| Crystal | Space group | System | Functional | Remark | Result |
|---|---|---|---|---|---|
| monoclinic InGaZnO₄ (IGZO) | P2/m, monoclinic | gallium–vacancy defect pair (Ga_Zn–V_Zn), Ga and Zn ordered in rows, charge 0, spin 1/2, about Cs symmetry, nucleus: Zn with 4 O at 1.96 to 2.02 Å, 4.38 Å from the atom with the most spin | r2SCAN on HSE06 geometries | this charge is never the stable one | eQV_zz/h (⁶⁷Zn) 6.18 MHz; ∫(ρ↑ − ρ↓) dV over the atom's Voronoi cell 0.005 electrons |
| reaction Me-amd* → CH3NC(CH2)NCH3* + H* on Si-terminated IrSi(011) (axes b < a < c) | - | Me-amd: N,N'-dimethylacetamidinate | rev-vdW-DF2 | this method missed its lab check | reaction barrier measured from the adsorbed reactant 1.20 eV |
| outward diffusion of O at the Rh(110) surface | - | 1.6 O atoms/nm², from its most stable site up to 2.15 Å deep to that on the surface | BEEF-vdW + harmonic transition-state theory on rescaled rev-vdW-DF2 geometries and vibrations | - | log10 k (k in s⁻¹) at 200 °C 7.9; log10 k (k in s⁻¹) at 300 °C 8.8; log10 k (k in s⁻¹) at 400 °C 9.5 |
| dangling bond of N3≡Si• type near the Si₃N₄ interface with both polar faces of GaN | - | 5.1 Å into the amorphous Si3N4 from interface 2, the N face, (000-1), of GaN against Si3N4, total charge 0, reaction: Si• + H2 → Si-H + H | HSE06 | one path at one site in one model; not checked against measurements | forward reaction barrier 0.45 eV; energy of the transition state relative to the final state 0.13 eV; energy change of the reaction (products minus reactants) 0.31 eV |
| Si-Si bond cleavage in SiH₂(OH)-SiH₂SiH₃ (a cluster model of silicon) by HF₂⁻ in aqueous solution | - | plus 3 explicit H2O, etchant conc. 1 M, proceeding associatively | ωB97M-V/SMD//B3LYP-D4 | this method missed its lab check | free energy of the pre-reaction complex with respect to the isolated reactants at 25 °C 19.6 kJ/mol; Gibbs free energy change at 25 °C from the separated reactants to transition state 1 (Si-F bond-forming step) 49.2 kJ/mol; Gibbs free energy at 25 °C of adduct intermediate Int1 referenced to the infinitely separated reactants 31.0 kJ/mol; ΔG(separated reactants → TS2) for Si–Si bond cleavage at 25 °C 53.1 kJ/mol; ΔG(separated reactants → Int2) at 25 °C, with the bond cleaved and a new substituent on the central atom 38.0 kJ/mol; TS3 Gibbs energy vs. free reactants (2 H transfers, 25 °C) 47.7 kJ/mol |
| gas-phase ion-pair formation e⁻ + 1-C4H8 → CH2CHCH2CH2⁺ (rearranged) + H⁻ + e⁻ | - | parent molecule: 1-butene | B2GP-PLYP-D3(BJ)//ωB97X-D3(BJ) | not checked against measurements | thermochemical reaction threshold ΔE(0 K) 10.27 eV |
| Hf(OMe)4 adsorbed on hydroxylated monoclinic ZrO2(-111), with 4.5 bridging OH per nm² | - | intact molecule, surface coverage 0.75 nm^-2 | RPBE-D3//r2SCAN+rVV10 | not checked against measurements; counts from the monomer, though the vapour can be largely dimers; a bond of the surface opens | binding energy to the surface (negative if bound) -3.27 eV |
| monoclinic ordered Sc₀.₁₂₅Al₀.₈₇₅N | Cm, monoclinic | oxygen interstitial, chemically ordered alloy | r2SCAN with HSE06 band edges | a lower state may be missing; a charge may not be stable; the carriers may be the host's own; the host's gap may be too narrow | ε(2+/1+) − Ev 0.13 eV; Ec − ε(2+/1+) 5.22 eV |
| gaseous HfMe(NMe2)⁺ | - | doublet, cation of: (dimethylamido)(methyl)hafnium | ωB97X-D3(BJ) | - | hafnium–carbon distance (centre to ligand) 2.149 Å; Hf-N internuclear distance 1.944 Å; C–Hf–N angle 108 deg |
| aqueous cleavage of the Si-Si bond of Si(AsH2)(SiH3)(OH)-SiH3 (a cluster model of silicon with arsenic) by water | - | 3 additional explicit water molecules, pure water, direct pathway without an adduct | ωB97M-V/SMD//B3LYP-D4 | this method missed its lab check | in vacuo electronic energy contribution to the free energy of activation at 25 °C 124.7 kJ/mol; implicit solvation contribution to the free energy barrier at 25 °C -66.0 kJ/mol; ZPE part of the Gibbs barrier (25 °C) 3.3 kJ/mol; thermal enthalpy term in the activation free energy at 25 °C -2.3 kJ/mol; −TΔS‡ at 25 °C 49.3 kJ/mol |
| interstitial B at the Σ7 (321)[-111] symmetric tilt grain boundary in CsCl-type NiAl | - | 1.09 solute atoms per nm² | r2SCAN | - | minimum B-Ni internuclear distance 1.98 Å; minimum B-Al internuclear distance 2.21 Å; Bader charge of the B solute -1.56 e; increase in normal expansion over the pure, solute-free grain boundary 0.07 Å |
| diamond cubic silicon | - | scandium interstitial, charge 0, spin 3/2, about Td symmetry, nucleus: Si with 4 Si at 2.35 to 2.36 Å, 8.06 Å from the atom with the most spin, mean of 24 alike | DD-PBE0 on HSE06 geometries | the ground state is unsure; sensitive to the k-mesh; the isotropic part lacks core polarization | isotropic ²⁹Si hyperfine parameter A_iso -4.15 MHz; anisotropic part b of the silicon-29 hyperfine interaction (where A∥ = a + 2b) -0.06 MHz |
| the reaction Ta(NH2)I* → TaI* + NH2* on N-terminated ε-TaN(10-11) | - | - | harmonic transition-state theory on optB88-vdW//rev-vdW-DF2 | the same calculation in rev-vdW-DF2 missed its lab check on barriers | log10 of the forward rate constant in s⁻¹ at 200 °C 5.8; log10 of the forward rate constant in s⁻¹ at 300 °C 7.1; log10 of the forward rate constant in s⁻¹ at 400 °C 7.9; 300 °C reverse rate constant per site at unit coverages, log10(k/s⁻¹) 6.4 |
| polar orthorhombic (Pca21) HfO₂ with La on 6.25% of the cation sites and Ta on 6.25% of the cation sites | - | single-domain (001) epitaxial film at +2% in-plane biaxial strain, single Hf₂₈La₂Ta₂O₆₄ SQS, 1 ∥ long axis, 3 ∥ polarization defined relative to the fluorite phase | r2SCAN+rVV10 | not checked against measurements | d33,eff of a clamped film along the film normal -6.97 pm/V |
| the reaction Ru(CH2CHCH2)* → Ru(CH2CHCH)* + H* on Ru(0001) | - | - | r2SCAN+rVV10//rev-vdW-DF2 | this method puts whole depositions too far uphill | energy change of the surface reaction, each species adsorbed on its own -0.36 eV |
| cubic Ga1 La3 | Pm3̄m, cubic | cell and coordinates from the r²SCAN meta-GGA | PBEsol + Boltzmann transport with a constant mean free path | the same calculation in r2SCAN missed its lab check; the lattice has imaginary phonons at 295 K in one or more functionals | ordinary low-field Hall coefficient RH at 295 K (negative for electrons) -1.17 ×10⁻¹⁰ m³/C |
| a-In–Ga–Zn–O with cation ratio In:Ga:Zn = 1:3:2 | - | O atom (bonded to 3 In and 1 Zn at 1.92 to 2.25 Å), no defects, quench #5 | r2SCAN | such values missed their lab check; a learned potential made the glass | ¹⁷O quadrupolar coupling constant C_Q 1.30 MHz; asymmetry parameter η of the electric field gradient tensor 0.77 |
| chlorinated m-HfO₂(1̄11) with 9.2 Cl/nm² | - | reaction Hf* + 4 Cl* + 4 H2(g) → Hf vacancy + HfH4(g) + 4 HCl(g) at a top Hf atom (originally bonded to 4 O and 3 Cl), A = 1.31 nm² per surface cell | r2SCAN+rVV10 | this method missed its lab check on which materials etch; includes the strain of a crowded layer; may include a rearrangement of the surface | overall reaction energy per atom removed 10.38 eV |
| substitution equilibrium [Mn(H₂O)₆]³⁺ + Cl⁻ ⇄ [MnCl(H₂O)₅]²⁺ + H₂O in aqueous medium | - | - | r2SCAN-D4/SMD//B3LYP-D4 with no outer waters | the same calculation in ωB97M-V/SMD missed its lab check; the method's mean absolute error on like measurements is 8.8 log units | log stability constant (log₁₀ K) at 25 °C 17.8 |
| gas-phase oxygen transfer MoCp2 + N2O → MoOCp2 + N2 | - | - | ωB97M-V//ωB97X-D3(BJ) | this method missed its lab check on activation energies; spin-contaminated | 298 K activation enthalpy for the singlet channel measured from the separated-reactant asymptote -38.3 kJ/mol |
| Ag⁻ formation from gaseous Ag(PF₃) by electron attachment with loss of neutral PF₃ | - | - | B2GP-PLYP-D3(BJ)//ωB97X-D3(BJ) | not checked against measurements | thermochemical reaction threshold ΔE(0 K) -1.05 eV |
| perovskite SrTiO3 with 1 Ba for Sr in 4 formula units | - | (001) film clamped to the lattice of SrVO3, space group Cmm2, pseudocubic axes a ≤ b | LDA | the same calculation in r2SCAN+rVV10 missed its lab check; for one orientation of the dopants; the cell is polar, so this may be a frozen ferroelectric's response; r2SCAN+rVV10 missed a lab check of how strain shifts anatase's soft mode; omits the quantum motion that keeps real SrTiO3 non-polar | soft TO mode frequency for E ∥ a 170 cm⁻¹; soft-mode wavenumber along b 93 cm⁻¹; polar soft-mode frequency ωSM along c 109 cm⁻¹; soft-mode fraction of the ionic dielectric constant along a 0.11; soft-mode fraction of the ionic dielectric tensor component ε_ion,bb 0.19; proportion of the ionic dielectric response along c arising from the soft phonon 0.22 |
| amorphous ternary oxide containing indium and zinc in a mole ratio of 1 to 5 | - | Zn atom (bonded to 4 O at 1.93 to 2.05 Å) (the 3rd highest in coupling of 3 such), no defects, quench #2 | LAK on r2SCAN geometries | such values missed their lab check; a learned potential made the glass | ⁶⁷Zn NMR quadrupolar coupling parameter C_Q -17.5 MHz |
| non-crystalline Si₃N₄ with 4.3 surface NH₂ and 4.3 surface NH per square nanometer | - | Mo(CO)6 adsorbed on a full inhibitor layer of methanesulfonic acid (bound by MeSO3H + NH2* → CH3SO3* + NH3; 3.4 per nm²), less one molecule per cell,, slab cell with a surface area of 1.16 nm² | r2SCAN+rVV10 | one patch of a glass that a learned potential made; the slab has a lower form | shortest O–H distance between the molecule and the surface (O in the molecule, H in the surface) 2.28 Å; vertical distance of the precursor's Mo above the undisturbed layer's highest heavy atom 1.4 Å; net Bader charge of the adsorbed molecule -0.02 e |